Computed values

Q: What does ωB97X-V give for the transition structure for gas-phase silyl-group transfer between NiCl2 and SiH2Cl2 to form Ni(SiHCl2)Cl and HCl (singlet pathway)?
A: The imaginary frequency magnitude is 579 1/cm, the Ni–H bond length (additional bond between the reactants) is 1.45 Å, the Ni-H Mayer bond order (extra bond between the reactants) is 0.60, the Cl–Si bond length (additional bond between the reactants) is 2.49 Å, the Cl-Si Mayer bond order (extra bond between the reactants) is 0.45 and the net Hirshfeld charge on the first reactant moiety is -0.11 e.

Q: What does PBEsol on HSE06 geometries give for substitutional zinc on the silicon site (Zn_{Si}) in 3C-SiC in F-43m (3C polytype, charge -1, spin 1/2, about C3v symmetry, nucleus: C with 4 Si at 1.87 to 1.90 Å, 6.35 Å from the atom with the most spin, mean of 3 alike)?
A: The A_iso(¹³C) is 3.86 MHz, the ¹³C anisotropic hyperfine parameter b (A∥ = a + 2b) is 1.60 MHz and the site spin magnetisation (Voronoi-cell integration) is 0.015 electrons.

Q: What does DFT-HSE06 give for Sn on Hf's site in HfSiO4 in I41/amd (net spin 0 μB at charge 0 and 1 μB at charge -1) (remark: one charge is never the lowest (negative U); such energies were too low in their lab check)?
A: The vertical photoluminescence energy for electron capture at charge 0 is 0.63 eV, the vertical photoionization energy for electron emission from charge state -1 is 3.45 eV, the vertical emission energy for radiative capture of a hole by the defect in charge state -1 is 3.79 eV and the vertical photoionization energy for hole emission from charge state 0 is 6.62 eV.

Q: What does rev-vdW-DF2 give for H2 on Al-terminated Al3Ta(110) with a preadsorbed N(CH3)2 density of 3.6 × 10¹⁴ cm⁻² (A = 1.4 nm²) (remark: this method missed its lab check on clean surfaces)?
A: The E_ads (negative if bound) is -0.08 eV and the E_ads − E_ads(clean surface), positive if weaker is -0.02 eV.

Task: estimate the DFT-HSE06 result for F on O's site next to a vacancy of La in rhombohedral LaAlO3 in R-3c (in its lowest form at each charge) (remark: rough, as the host's stress is far from linear; the supercell may bias an open shell's anisotropy; not checked against measurements).
Answer: min eig(Pij), elastic dipole tensor, q = -1, EF − E_VBM = 0 (positive for expansion) -3.5 eV, elastic dipole tensor, middle principal component, q = -1, EF at VBM, positive if the defect expands the lattice -0.2 eV and highest principal component of the elastic dipole tensor, P_max (charge state -1, Fermi level at the valence band maximum, positive for expansion of the host) 2.6 eV

Task: estimate the rev-vdW-DF2 result for an ordered monolayer of the thiol C10H5F17S (R-SH → RS* + ½ H2, R = 1H,1H,2H,2H-perfluorodecyl) on Al(111) (clean surface) (molecules packed at 2.42 per nm², 1 to a cell) (remark: this kind of calculation missed its lab check; such tilts were far too large).
Answer: tilt angle of the tails relative to the surface normal 54 degrees

Q: What does HSE06 + transition-state theory with a kT/h prefactor give for a N3≡Ga• dangling bond near the SiO2/Al0.25Ga0.75N polar-face interfaces (0.6 Å into the Al0.25Ga0.75N from interface 1, the metal face, (0001), of Al0.25Ga0.75N against SiO2, total charge 0, reaction: among the atoms of Ga-Cl + H2O, a step that breaks Al-Cl and forms Al-O) (remark: one path at one site in one model; a more direct path may be much lower; not checked against measurements)?
A: The lg kr at 125 °C, kr in s⁻¹ is -10.4 and the lg kr at 400 °C, kr in s⁻¹ is -0.6.

Task: estimate the ωB97M-V/SMD//B3LYP-D4 with no outer waters result for the neutral complex [Ni(HO2)(H2O2)(O2)(H2O)3] in water (octahedral, quartet, ligand bound by 2 O and 1 OH, protonated at O ×2 and coordinated O; ligand, in any protonation state: peroxide) (remark: a ligand is largely a radical, so the oxidation state is only formal).
Answer: lowest Wiberg bond index from nickel to the ligand's O 0.23, WBI_max(Ni–O_ligand) 0.24, Wiberg bond order from Ni to the ligand's OH 0.13, lowest Wiberg index between nickel and an aqua ligand 0.14 and maximum Ni–OH₂ Wiberg bond index 0.16